Simulation summary

crystal & case & functional & remark & result \\
\hline
the reaction Al(Me-amd)I2* → Al(Me-amd)I* + I* on Al/Co-terminated CoAl(110) & Me-amd: N,N'-dimethylacetamidinate & r²SCAN+rVV10//rev-vdW-DF2 & this method puts whole depositions too far uphill; an adsorbate has partly split; a bond is so stretched that an adsorbate may be little more than its pieces; the slab's lower magnetic state isn't used & Δ$_r$E for separately adsorbed species -0.41 eV \\
Si(001) 2×1 surface, H-terminated away from the reaction site, with one C atom immediately beneath the site & reaction SiHCl3(g) → SiHCl2* + Cl* (dissociative adsorption) at the two atoms of one dimer (bare Si and bare Si), surface supercell of 2.36 nm² & transition-state theory on r²SCAN+rVV10 & this method missed its lab check on barriers & log10 of the rate constant in s⁻¹ from the adsorbed state at 800 °C 11.0; log10 of the rate constant in s⁻¹ from the adsorbed state at 1000 °C 11.2 \\